Simulation summary

GGA-PBEsol run on face-centered tetragonal In, P = 1.5 GPa finished: resistivity times mean free path, ρλ (in the basal plane) = 6.439 10⁻¹⁶ Ω m², resistivity times mean free path, ρλ (along c) = 7.367 10⁻¹⁶ Ω m²